Simulation summary

[HSE06 on r2SCAN geometries] InGaZnO₄ (amorphous, low density, 5.24 g/cm³), In atom (neighbours O at 2.07, 2.15, 2.21, 2.22, 2.24 and 2.27 Å; nearest metal Ga at 3.04 Å; 3.03 Å from the defect) at interstitial H (charge 0; as H on metal; nearest metals Zn at 1.7 Å, Zn at 1.8 Å, In at 3.0 Å, Zn at 3.1 Å and Ga at 3.5 Å) (remark: a learned potential made the glass; the structure isn't a minimum in HSE06; this form is never the stable one in HSE06): s contribution to the local spin moment in the PAW sphere = -0.001 electrons, p-electron spin moment of the atom within its PAW sphere = -0.001 electrons, spin-up minus spin-down d occupation in the atom's PAW sphere = 0.000 electrons
[LAK on r2SCAN geometries] amorphous-phase Ga₂O₃, Ga atom (neighbours O at 1.86, 1.88, 1.91, 1.99 and 2.06 Å; nearest metal Ga at 2.95 Å; 4.65 Å from the defect) at an O vacancy (charge +1; the missing O was bonded to 3 Ga; nearest metals Ga at 1.7 Å, Ga at 2.0 Å, Ga at 2.3 Å, Ga at 3.3 Å and Ga at 3.3 Å) (remark: a learned potential made the glass; this form is never the stable one in HSE06): s contribution to the local spin moment in the PAW sphere = 0.003 electrons, p-electron spin moment of the atom within its PAW sphere = 0.003 electrons, spin-up minus spin-down d occupation in the atom's PAW sphere = 0.001 electrons